Simulation summary

Q: What does DFT-PBEsol give for the Ba-Ni-Au compound Ba$_{6}$NiAu (space group P-31c, trigonal) (applied [1-100]–[0001] shear of +1.5%)?
A: The density of states within about 0.4 eV of the Fermi level is 0.920 states/eV per atom, the energy relative to the unstrained cell is 0.267 meV/atom and the shear stress is 0.122 GPa.